Computed values

Within DFT (r2SCAN), Na₃CrPu₃S₈ (sodium chromium plutonium sulfide) in R3̄m is found to have a magnetization of 0.55 T and a spin polarization of the density of states at the Fermi level of 100 %.